Simulation summary

CH3N3O2S [P-1], +2% [001] uniaxial strain by rVV10 (remark: doubtful) => electron effective mass 4.75 electron masses
Ti4CrS4 [I4/m] by r²SCAN => density of states within about 0.2 eV of the Fermi level 0.442 states/eV per atom